DFT results

According to PBE0-D3(BJ)//ωB97X-D3(BJ), gaseous CoOI (name: iodooxocobalt) (remark: not checked against measurements; probably a little low, as the bonds to iodine come out too short) has an E(neutral) − E(anion) with both at the neutral equilibrium geometry of 2.70 eV and a first VDE of the corresponding monoanion of 2.82 eV.

According to CCSD(T)//ωB97X-D3(BJ), gaseous WOI2 (name: diiodooxotungsten) (remark: not checked against measurements; probably a little low, as the bonds to iodine come out too short) has an E(neutral) − E(anion) with both at the neutral equilibrium geometry of 2.04 eV and a first VDE of the corresponding monoanion of 2.14 eV.

At the ωB97M-V//ωB97X-D3(BJ) level, gaseous WCl5(PMe3) (name: pentachloro(trimethylphosphine)tungsten) (remark: not checked against measurements) shows an E(neutral) − E(anion) with both at the neutral equilibrium geometry of 3.00 eV and an adiabatic electron affinity (EA_a) of 3.32 eV.

At the PBE0-D3(BJ)//ωB97X-D3(BJ) level, gaseous Ru(OH) (name: hydroxoruthenium) (remark: not checked against measurements; not a one-electron transition, so may not be a spectrum's first strong band) shows an E(neutral) − E(anion) with both at the neutral equilibrium geometry of 0.80 eV.

At the B2GP-PLYP-D3(BJ)//ωB97X-D3(BJ) level, gaseous TaI5 (name: tantalum pentaiodide) (remark: not checked against measurements; probably a little low, as the bonds to iodine come out too short) shows an E(neutral) − E(anion) with both at the neutral equilibrium geometry of 2.55 eV and a first VDE of the corresponding monoanion of 2.73 eV.

According to CCSD(T)//ωB97X-D3(BJ), gaseous CrO2F2 (name: difluorodioxochromium) (remark: not checked against measurements; a large triples correction) has an E(neutral) − E(anion) with both at the neutral equilibrium geometry of 2.54 eV, an adiabatic electron affinity (EA_a) of 3.31 eV and a first VDE of the corresponding monoanion of 3.64 eV.

At the CCSD(T)//ωB97X-D3(BJ) level, gaseous CrO2Cl(NH2) (name: amidochlorodioxochromium) (remark: not checked against measurements; a large triples correction) shows an E(neutral) − E(anion) with both at the neutral equilibrium geometry of 1.82 eV, an adiabatic electron affinity (EA_a) of 2.62 eV and a first VDE of the corresponding monoanion of 3.41 eV.

According to CCSD(T)//ωB97X-D3(BJ), gaseous YH (name: yttrium monohydride) (remark: not checked against measurements; spin-contaminated) has an E(neutral) − E(anion) with both at the neutral equilibrium geometry of 0.28 eV.

According to B2GP-PLYP-D3(BJ)//ωB97X-D3(BJ), gaseous NiH2 (name: nickel dihydride) (remark: not checked against measurements; a ground state's spin is unsure; an electronic state is unsure) has an E(neutral) − E(anion) with both at the neutral equilibrium geometry of 1.72 eV.

According to r2SCAN-D4//ωB97X-D3(BJ), gaseous CHBr (name: bromomethylene) (remark: not checked against measurements; a ground state's spin is unsure) has an E(neutral) − E(anion) with both at the neutral equilibrium geometry of 1.22 eV and an adiabatic electron affinity (EA_a) of 1.53 eV.

At the B2GP-PLYP-D3(BJ)//ωB97X-D3(BJ) level, gaseous IrO2I (name: iododioxoiridium) (remark: not checked against measurements; probably a little low, as the bonds to iodine come out too short) shows an E(neutral) − E(anion) with both at the neutral equilibrium geometry of 1.73 eV and a first VDE of the corresponding monoanion of 3.23 eV.

At the ωB97M-V//ωB97X-D3(BJ) level, gaseous InOI (name: iodooxoindium) (remark: not checked against measurements; probably a little low, as the bonds to iodine come out too short) shows an E(neutral) − E(anion) with both at the neutral equilibrium geometry of 1.02 eV.

According to CCSD(T)//ωB97X-D3(BJ), gaseous AlFI2 (name: fluorodiiodoaluminium) (remark: not checked against measurements) has an E(neutral) − E(anion) with both at the neutral equilibrium geometry of 0.26 eV, an adiabatic electron affinity (EA_a) of 1.52 eV and a first VDE of the corresponding monoanion of 2.54 eV.

According to ωB97M-V//ωB97X-D3(BJ), gaseous MoCl5(NHMe2) (name: pentachloro(dimethylamine)molybdenum) (remark: not checked against measurements) has an E(neutral) − E(anion) with both at the neutral equilibrium geometry of 3.70 eV.

At the B2GP-PLYP-D3(BJ)//ωB97X-D3(BJ) level, gaseous Cr(acac)3 (name: tris(acetylacetonato)chromium) (remark: not checked against measurements; an electronic state is unsure) shows an E(neutral) − E(anion) with both at the neutral equilibrium geometry of -0.38 eV.

At the B2GP-PLYP-D3(BJ)//ωB97X-D3(BJ) level, gaseous Fe(OH)2 (name: dihydroxoiron) (remark: not checked against measurements; spin-contaminated) shows an E(neutral) − E(anion) with both at the neutral equilibrium geometry of 0.65 eV, an adiabatic electron affinity (EA_a) of 0.81 eV and a first VDE of the corresponding monoanion of 0.94 eV.

According to CCSD(T)//ωB97X-D3(BJ), gaseous CrO2HEt (name: ethylhydridodioxochromium) (remark: not checked against measurements; a large triples correction) has an E(neutral) − E(anion) with both at the neutral equilibrium geometry of 0.43 eV and an anion VDE (rearranged anion structure) of 2.88 eV.

At the B2GP-PLYP-D3(BJ)//ωB97X-D3(BJ) level, gaseous FeF2(CO)4 (name: tetracarbonyldifluoroiron) (remark: not checked against measurements; a ground state's spin is unsure; spin-contaminated) shows an E(neutral) − E(anion) with both at the neutral equilibrium geometry of 1.31 eV and an EA_ad (rearranged anion structure) of 2.69 eV.

According to PBE0-D3(BJ)//ωB97X-D3(BJ), gaseous OsO3F2 (name: difluorotrioxoosmium) (remark: not checked against measurements) has an E(neutral) − E(anion) with both at the neutral equilibrium geometry of 3.74 eV and an adiabatic electron affinity (EA_a) of 4.00 eV.

According to CCSD(T)//ωB97X-D3(BJ), gaseous ZnClI (name: chloroiodozinc) (remark: not checked against measurements; probably a little low, as the bonds to iodine come out too short) has an E(neutral) − E(anion) with both at the neutral equilibrium geometry of 0.34 eV and a first VDE of the corresponding monoanion of 2.30 eV.

At the PBE0-D3(BJ)//ωB97X-D3(BJ) level, gaseous Ni(N2) (name: (dinitrogen)nickel) (remark: not checked against measurements; the double hybrid and the other functionals disagree) shows an E(neutral) − E(anion) with both at the neutral equilibrium geometry of 0.67 eV and an AEA to a weakly bound anionic complex of fragments of 0.75 eV.

According to CCSD(T)//ωB97X-D3(BJ), gaseous AlI3 (name: aluminium triiodide) (remark: not checked against measurements) has an E(neutral) − E(anion) with both at the neutral equilibrium geometry of 0.30 eV, an adiabatic electron affinity (EA_a) of 1.74 eV and a first VDE of the corresponding monoanion of 2.62 eV.

At the ωB97M-V//ωB97X-D3(BJ) level, gaseous Mn(EtCp)2 (name: bis(ethylcyclopentadienyl)manganese) (remark: not checked against measurements; a ground state's spin is unsure) shows an E(neutral) − E(anion) with both at the neutral equilibrium geometry of 0.15 eV.

At the B2GP-PLYP-D3(BJ)//ωB97X-D3(BJ) level, gaseous RuI2 (name: ruthenium diiodide) (remark: not checked against measurements; probably a little low, as the bonds to iodine come out too short) shows an E(neutral) − E(anion) with both at the neutral equilibrium geometry of 2.90 eV and a first VDE of the corresponding monoanion of 2.99 eV.

According to PBE0-D3(BJ)//ωB97X-D3(BJ), gaseous NiHI (name: hydridoiodonickel) (remark: not checked against measurements; probably a little low, as the bonds to iodine come out too short) has an E(neutral) − E(anion) with both at the neutral equilibrium geometry of 2.34 eV and a first VDE of the corresponding monoanion of 2.69 eV.

According to PBE0-D3(BJ)//ωB97X-D3(BJ), gaseous NiF(acac) (name: (acetylacetonato)fluoronickel) (remark: not checked against measurements; the double hybrid and the other functionals disagree) has an E(neutral) − E(anion) with both at the neutral equilibrium geometry of 1.00 eV.

At the PBE0-D3(BJ)//ωB97X-D3(BJ) level, gaseous VO2 (name: vanadium dioxide) (remark: not checked against measurements; not a one-electron transition, so may not be a spectrum's first strong band) shows an E(neutral) − E(anion) with both at the neutral equilibrium geometry of 1.91 eV and a first VDE of the corresponding monoanion of 2.06 eV.

According to ωB97M-V//ωB97X-D3(BJ), gaseous Zr(NH2) (name: amidozirconium) (remark: not checked against measurements; a ground state's spin is unsure; not a one-electron transition, so may not be a spectrum's first strong band) has an E(neutral) − E(anion) with both at the neutral equilibrium geometry of 0.33 eV.

According to PBE0-D3(BJ)//ωB97X-D3(BJ), gaseous Mo(MeCp) (name: (methylcyclopentadienyl)molybdenum) (remark: not checked against measurements) has an E(neutral) − E(anion) with both at the neutral equilibrium geometry of 0.78 eV, an adiabatic electron affinity (EA_a) of 0.95 eV and a first VDE of the corresponding monoanion of 1.05 eV.

According to r2SCAN-D4//ωB97X-D3(BJ), gaseous SnI4 (name: tin tetraiodide) (remark: not checked against measurements; probably a little low, as the bonds to iodine come out too short) has an E(neutral) − E(anion) with both at the neutral equilibrium geometry of 1.90 eV and a first VDE of the corresponding monoanion of 2.99 eV.

According to PBE0-D3(BJ)//ωB97X-D3(BJ), gaseous Si(O)H2 (name: dihydridooxosilicon) (remark: not checked against measurements) has an E(neutral) − E(anion) with both at the neutral equilibrium geometry of 0.47 eV, an adiabatic electron affinity (EA_a) of 0.93 eV and a first VDE of the corresponding monoanion of 1.68 eV.

At the ωB97M-V//ωB97X-D3(BJ) level, gaseous GeF3I (name: trifluoroiodogermane) (remark: not checked against measurements; probably a little low, as the bonds to iodine come out too short) shows an E(neutral) − E(anion) with both at the neutral equilibrium geometry of 0.65 eV and a first VDE of the corresponding monoanion of 3.57 eV.